| compound | space group | method | result |
|---|---|---|---|
| CuGaI₂Br₂ | P1, no. 1 | HSE06 | calculated Eg (direct) 3.15 eV; bandgap calculated with spin–orbit coupling (SOC) 2.98 eV; calculated min. direct gap (incl. SOC) 2.98 eV |
| Cs2CaU2O7 | I4/mmm | r2SCAN+U shifted to the HSE06 gap | threshold energy for direct absorption of 1 per micrometer 4.43 eV; calculated onset energy in excess of the band gap Eg 0.68 eV; threshold energy for direct absorption of 10 per micrometer 5.46 eV; α_direct at λ = 589 nm 0.00 per μm; ideal solar cell efficiency for a 0.5 μm thick absorber with direct absorption only 0.1 % |
| C₄H₄Mn₃O₁₀P₂ | P1̄, no. 2 | r2SCAN+U+rVV10 | P 3p PDOS per atom integrated over occupied states 1.2; centroid of the occupied P 3p PDOS (E_VBM = 0) -6.35 eV; O 2p PDOS per atom integrated over occupied states 5.0; centroid of the occupied O 2p PDOS (E_VBM = 0) -4.22 eV |
| intermetallic MnAu₂Zn₂ | C2/m, no. 12 | r²SCAN | magnetic moment per atom 0.0 Bohr magnetons per atom |
| yttrium rhodium platinum boride (Y₂Rh₄Pt₂B) | I4/mmm, no. 139 | r²SCAN | density of states at the Fermi energy 0.84 per eV per atom |
| Na₃VO₂S₂ | Pbca, no. 61 | r²SCAN | electron DOS effective mass 14 mₑ; effective DOS Nc (T = 300 K) 1.3e+21 cm⁻³; energy distance from the lowest conduction band to the next 0.00 eV; mh* 14 mₑ; density of states effective mass of holes 13 mₑ; effective density of states at the valence band edge at 300 K 1.2e+21 cm⁻³ |
| thallium lead lanthanum bromide (TlPbLaBr₆) | P3̄1c, no. 163 | r2SCAN+rVV10 shifted to the HSE06 gap | ordinary refractive index at 589 nm 2.04; refractive index nc at 589 nm 1.99 |
| rubidium magnesium indium chloride (RbMg₂In₂Cl₇) | C2/m, no. 12 | r2SCAN+rVV10 | me* along a 0.44 mₑ; me* along b 1.3 mₑ |
| intermetallic La₃Y₂Ir₂ | C2/m, no. 12 | r²SCAN | electric field gradient Vzz at Y 7.63 ×10²¹ V/m²; η of the EFG at Y 0.72 |
| cesium manganese selenide (CsMnSe₂) | Immm, no. 71 | r2SCAN+rVV10 | calculated E_gap 0.3 eV |
| YMg4Rh2 | P42/mnm | r²SCAN | formation enthalpy -0.4 eV/atom |
| NaMn2Cl5 | Cmcm | r2SCAN+U+rVV10 | shortest Mn–Cl bond length 2.27 Å; shortest Na–Cl bond length 2.63 Å |
| C₄₄H₃₂O₂P₂ | C2, no. 5 | r2SCAN+rVV10 | Bader partial charge averaged over C sites -0.07 e; Bader partial charge averaged over H sites 0.06 e; Bader partial charge averaged over P sites 1.89 e; Bader partial charge averaged over O sites -1.38 e |
| intermetallic Rh₆CuZn₅ | Immm, no. 71 | r²SCAN | Bader volume averaged over Rh sites 16.0 Å3; Bader volume averaged over Cu sites 10.6 Å3; Bader volume averaged over Zn sites 10.4 Å3 |
| intermetallic SrMg₂Ga | Cmcm, no. 63 | r²SCAN | density of states at the Fermi energy 0.48 per eV per atom |
| HfTiCSe | P6̄m2, no. 187 | r²SCAN | density of states at the Fermi energy 0.23 per eV per atom |
| iridium titanium germanide (Ir₂TiGe) | I4/mmm, no. 139 | r²SCAN | real part of the dielectric function at 633 nm 16; imaginary part of the relative permittivity at 633 nm 19 |
| C₁₃H₉BrN₄ | Cc, no. 9 | r2SCAN + SOC | magnitude of the valence-band spin splitting 0.00 meV; spin-orbit-induced spin splitting in the conduction band 2 meV |
| rubidium iron gold bromide (RbFe₂AuBr₈) | P1̄, no. 2 | HSE06 | magnitude of the largest Fe magnetic moment within atomic spheres 3.90 μB; magnitude of the largest Br magnetic moment within atomic spheres 0.15 μB |
| lanthanum zinc silicide (La₃Zn₂Si₃) | Cmcm, no. 63 | r²SCAN | La 5d PDOS per atom integrated over occupied states 2.4; EF-referenced center of mass of the occupied La 5d partial DOS -1.92 eV; La 4f PDOS per atom integrated over occupied states 0.1; EF-referenced center of mass of the occupied La 4f partial DOS -1.66 eV; Zn 3d PDOS per atom integrated over occupied states 9.9; EF-referenced center of mass of the occupied Zn 3d partial DOS -7.58 eV |
| Na3GdI3Br3 | R3 | r2SCAN+rVV10 | formation enthalpy -1.7 eV/atom |
| KPb₂(CO₃)₂F | P6₃/mmc, no. 194 | r2SCAN+rVV10 | electric field gradient Vzz at F 8.98 ×10²¹ V/m²; η of the EFG at F 0.00 |
| rubidium mercury selenide (Rb₆HgSe₄) | P6₃mc, no. 186 | r2SCAN+rVV10 | atomic volume 37 A^3/atom |
| lutetium protactinium oxide (LuPa₂O₆) | Immm, no. 71 | r²SCAN | magnetisation μ0M 0.10 T; P(EF) 97 % |